Within r2SCAN meta-GGA, orthorhombic Ta3Fe4AlSb2 (tantalum iron aluminum antimonide) (Imm2) is found to have a bulk modulus of 198 GPa. YInTe2 (R-3m) was studied in HSE06 hybrid DFT, where its calculated least direct gap equals 1.24 eV. Within r2SCAN+rVV10, tetragonal Li2Mg22N7F25 (P4/mmm) is found to have a formation energy of -2.90 eV/atom. Within r2SCAN meta-GGA, monoclinic SmAl4C3N (C2/m) is found to have a formation energy of -0.61 eV/atom.